{"compound": "P substituting for Al at the Σ3 (111)[1-10] symmetric tilt grain boundary in NiAl with the CsCl structure", "system": "0.57 nm² per solute atom", "method": "r²SCAN", "remark": "not checked against measurements", "E_seg at the most stable segregation site, relative to a substitutional site in bulk NiAl (negative if bound) [eV]": -0.61}